DFT results

N12 predicts that rhombohedral La2Ru3Ni (R-3m, No. 166) (remark: doubtful: the average over energy may be far from the value at the Fermi level itself, and can even change the other way) has a density of states within about 0.4 eV of the Fermi level of 0.953 states/eV per atom. DFT (PBEsol) predicts that the (010) face of orthorhombic RbHg2InTe4 (I222, No. 23) (slab thickness = 8.8 Å) has an ionization potential of 5.50 eV. DFT (r2SCAN) gives an Au(Zn) center in monoclinic Ba2ZnAl2 (C2/m, No. 12) (on 1 of 7 sublattice sites) a density of states within about 0.4 eV of the Fermi level of 0.722 states/eV per atom. DFT (r2SCAN) gives cubic Ba2P (Fd-3m, No. 227) a volume of 50.0 Å³ per atom. HISS predicts that the (100) surface of Sc2BiSbO8 (Cmmm) (10.0 Å film) (remark: doubtful: it includes the strain energy of another functional's geometry) has a surface energy of 2.31 J/m². MS0 predicts that the (101) surface of Rb4SSe (P4/mmm) (18.0 Å film) (remark: doubtful: it includes the strain energy of another functional's geometry) has a surface energy of 0.16 J/m². optPBE-vdW gives a neutral Hf(i) center in orthorhombic Hf5Sb3 (Fmmm, No. 69) (32-site supercell, μ_Hf at the Hf-rich limit) (remark: doubtful: it includes the strain energy of another functional's geometry) a formation energy of 4.99 eV. PBEsol+DMFT predicts that an In(Co) center in Heusler MnCo2Si (Fm-3m, No. 225) (x_In = 25%) has a largest lasting moment of a d shell in the paramagnet of 3.026 μB and a largest instantaneous moment of a d shell of 3.286 μB. DFT (r2SCAN) predicts that the (11-20) face of hexagonal KLiS (P63/mmc, No. 194) (slab thickness = 6.2 Å) has an ionization potential of 4.37 eV. hybrid DFT (HSE06) gives the (001) face of monoclinic K2TiBr4I2 (C2/m, No. 12) (slab thickness = 6.2 Å) an electron affinity of 4.29 eV. DFT (r2SCAN) predicts that a Nb(Sc) center in rhombohedral Sc2Hf2Co3 (R-3m, No. 166) (on 1 of 8 sublattice sites) has a density of states within about 0.4 eV of the Fermi level of 0.594 states/eV per atom. DFT (PBEsol) predicts that the (10-10) face of rhombohedral Mg4Au3In (R-3m, No. 166) (slab thickness = 5.4 Å) (remark: doubtful: the cells may differ in a second way, such as a distortion that only some of them made, so their differences needn't come from the stated change) has a surface energy of 0.84 J/m².